First-principles data

formula  symmetry  case  theory  E_form [eV]
BaCaMg  I4mm  neutral Ca vacancy, relative to the pure elements, supercell of 27 atoms  PBEsol  1.17